First-principles data

TM gives Mg8C8GeN15 [R3m] (close pair) a total spin moment m_s of the cell of 2 Bohr magnetons and a largest single-site spin moment (m_max) of 0.518 Bohr magnetons.
HSE06 hybrid DFT predicts that silicon replacing arsenic in trigonal U2AsN2 [P-3m1] (doped with 25% silicon) has a total spin moment m_s of the cell of 11 Bohr magnetons and a largest single-site spin moment (m_max) of 1.254 Bohr magnetons.
MACE-MPA-0 (machine-learned potential) predicts that rhombohedral Pd3Zn2Al2 [R-3m] has a VRH shear modulus G of 34.54 GPa, a modulus of elasticity (Hill average) of 93.59 GPa, a single-crystal elastic constant C11 of 178.4 GPa, a single-crystal elastic constant C12 of 94.87 GPa, a single-crystal elastic constant C13 of 69.66 GPa and a single-crystal elastic constant C33 of 150.5 GPa.
HSEsol predicts that Pb substituting for Ti (site 2 of 4) in Ti4Cr3N7 [I4mm] (25% Pb) (remark: not the ground state) has a total spin moment m_s of the cell of 7.785 Bohr magnetons and a largest single-site spin moment (m_max) of 2.488 Bohr magnetons.
MS1 gives a free-standing 2D crystal of HfMoSn2Se8 a WF of 5.61 eV.
vdW-DF2 predicts that VFe14Ir [Cmmm] (remark: doubtful) has a density of states within about 0.4 eV of the Fermi energy of 0.913 states/eV per atom, a spin polarisation near the Fermi level of 9.62 % and a largest single-site spin moment (m_max) of 2.397 Bohr magnetons.
r2SCAN+rVV10+SOC gives the (001) face of monoclinic Ti2TaW2Mo4 [C2/m] (13.4 Å thick film) a density of states within about 0.2 eV of the Fermi energy of 0.864 states/eV per atom.
HSE06 hybrid DFT predicts that the (100) face of orthorhombic Li4CuNBr2 [Immm] (3.6 Å thick film) has a calculated direct gap E_g,dir of 2.963 eV.
BEEF-vdW predicts that orthorhombic Zr3N2 [Immm] has a volume of 14.8 Å³/atom.
r2SCAN+D4 gives monoclinic Cd3SSeTe [Cc] an electron effective mass m* of 0.11 m_0.
r2SCAN+rVV10 predicts that tetragonal NiCu8 [I4/mmm] has a volume of 11.2 Å³/atom.
GGA-PBEsol gives indium replacing zinc (site 3 of 3) in hexagonal Zn7Al [P-6m2] (1-in-21 replacement) a substitution energy E_sub of 0.65 eV.